{"formula": "CH3CHCH(ads) → CH2CHCH(ads) + H(ads) on Al/Cu-terminated η2-CuAl(001) in the b < c < a axis setting", "xc": "harmonic transition-state theory on r2SCAN+rVV10//rev-vdW-DF2", "remark": "the same calculation in rev-vdW-DF2 missed its lab check on barriers", "log10 k_fwd (s⁻¹) at 200 °C": 1.6, "log10 k_fwd (s⁻¹) at 300 °C": 3.4, "log10 k_fwd (s⁻¹) at 400 °C": 4.8, "log10 of the backward rate constant in site⁻¹ s⁻¹ at 300 °C and unit coverages": 3.6}
{"formula": "Re_Ti substitutional defect in amorphous Ti42Si8N50", "case": "mean over sites", "xc": "RPBE on r2SCAN geometries", "remark": "not checked against measurements; a learned potential made the glass; the electronic state varies in some hops; sites were chosen for an easy hop of the host's atom", "energy barrier for hopping into an adjacent Ti vacancy [eV]": 1.52}